{"formula": "CaSnTa2O7", "sg": "Imma, no. 74", "xc": "GGA-PBEsol", "hole eff. mass (directional harmonic avg.) [m0]": 0.880}
{"formula": "Pb2MoWO8", "sg": "I-4, no. 82", "xc": "GGA-PBE", "hole eff. mass (directional harmonic avg.) [m0]": 1.353}
{"formula": "Cd2HgF6", "sg": "Immm, no. 71", "xc": "GGA-PBEsol", "remark": "doubtful", "hole eff. mass (directional harmonic avg.) [m0]": 5.823}
{"formula": "Na3SbSe2S2", "sg": "Fmm2, no. 42", "xc": "GGA-PBE", "hole eff. mass (directional harmonic avg.) [m0]": 0.842, "G_H [GPa]": 8.03, "Hill Young's modulus E_H [GPa]": 20.84, "ω_max(Γ) of the simulation cell [cm⁻¹]": 360.8, "ν_H": 0.298, "aggregate compressional wave velocity V_P [km/s]": 2.903}
{"formula": "LiNH2O3", "sg": "P21/c", "case": "sheet, 1 layer", "xc": "r²SCAN", "remark": "doubtful", "hole eff. mass (directional harmonic avg.) [m0]": 4.157}
{"formula": "MgCdZn2SeTe3", "sg": "Pm, no. 6", "xc": "WC", "hole eff. mass (directional harmonic avg.) [m0]": 0.479, "mixing enthalpy with respect to Pmm2 Cd2Zn2SeTe3 and Pmm2 Mg2Zn2SeTe3 [meV per atom]": 0.058}
{"formula": "In2AlGaO6", "sg": "R3, no. 146", "xc": "r²SCAN", "remark": "doubtful", "hole eff. mass (directional harmonic avg.) [m0]": 1.740}
{"formula": "Mg3Zn5Se6Te2", "sg": "P1, no. 1", "xc": "DFT-LDA", "hole eff. mass (directional harmonic avg.) [m0]": 0.313, "mixing enthalpy with respect to Cm Zn4Se3Te and Cm Mg4Se3Te [meV per atom]": 12.95}
{"formula": "Hf2ZrS4Se2", "sg": "C2/m", "xc": "rev-vdW-DF2", "hole eff. mass (directional harmonic avg.) [m0]": 0.538}
{"formula": "GeSb2SeTe3", "sg": "R3m, no. 160", "xc": "rev-vdW-DF2", "remark": "doubtful: the gap is so narrow that the bands may be inverted", "hole eff. mass (directional harmonic avg.) [m0]": 0.096}
{"formula": "In4Al2Ga2S3Se5", "sg": "Pm, no. 6", "xc": "DFT-LDA", "hole eff. mass (directional harmonic avg.) [m0]": 0.223, "mixing enthalpy with respect to Pm In4Ga4S3Se5 and Pm In4Al4S3Se5 [meV per atom]": -11.88}
{"formula": "Ga2AlAs3", "sg": "Cmc21, no. 36", "xc": "r²SCAN", "hole eff. mass (directional harmonic avg.) [m0]": 0.204}
{"formula": "In2GaAl3P3As3", "sg": "Cm, no. 8", "xc": "GGA-PBEsol", "hole eff. mass (directional harmonic avg.) [m0]": 0.209, "G_H [GPa]": 38.28, "Hill Young's modulus E_H [GPa]": 97.58, "ω_max(Γ) of the simulation cell [cm⁻¹]": 414.7, "mixing enthalpy with respect to R3m GaAlPAs and R3m InAlPAs [meV per atom]": -2.830, "ν_H": 0.275}
{"formula": "Tl2ClBr", "sg": "R-3m", "xc": "GGA-PBEsol", "remark": "doubtful", "hole eff. mass (directional harmonic avg.) [m0]": 0.362}
{"formula": "Cs4Na3LiSi2O8", "sg": "P1", "xc": "GGA-PBE", "remark": "doubtful", "hole eff. mass (directional harmonic avg.) [m0]": 5.834}
{"formula": "Sc4O3Se3", "sg": "R32, no. 155", "xc": "GGA-PBE", "hole eff. mass (directional harmonic avg.) [m0]": 0.472, "G_H [GPa]": 39.42, "Hill Young's modulus E_H [GPa]": 104.8, "single-crystal elastic constant C11 [GPa]": 161.2, "single-crystal elastic constant C12 [GPa]": 90.35, "single-crystal elastic constant C13 [GPa]": 68.66}
{"formula": "Mg2SnSiN4", "sg": "Pc", "xc": "GLLB-SC", "hole eff. mass (directional harmonic avg.) [m0]": 1.376}
{"formula": "4H-SnS2", "sg": "P63mc, no. 186", "case": "free-standing 2D crystal, number of layers: 2", "xc": "DFT-LDA", "hole eff. mass (directional harmonic avg.) [m0]": 0.437}
{"formula": "Na3LiBr3Cl", "sg": "R3m, no. 160", "xc": "GGA-PBE", "remark": "doubtful", "hole eff. mass (directional harmonic avg.) [m0]": 2.558}
{"formula": "Ga5PAs4", "sg": "R3m, no. 160", "xc": "optB88-vdW", "hole eff. mass (directional harmonic avg.) [m0]": 0.086}
{"formula": "W2Mo2SeS3Te4", "case": "sheet", "xc": "GGA-PBEsol", "hole eff. mass (directional harmonic avg.) [m0]": 7.270}
{"formula": "Ag3InBi2O6", "sg": "C2/m", "xc": "GGA-PBEsol", "remark": "doubtful", "hole eff. mass (directional harmonic avg.) [m0]": 1.516}
{"formula": "4H-CdI2", "sg": "P63mc", "case": "sheet, 3 layers", "xc": "PBE+D3(BJ)", "hole eff. mass (directional harmonic avg.) [m0]": 0.612}
{"formula": "GaTaO4", "sg": "Cmc21", "xc": "GGA-PBE", "remark": "doubtful", "hole eff. mass (directional harmonic avg.) [m0]": 1.451}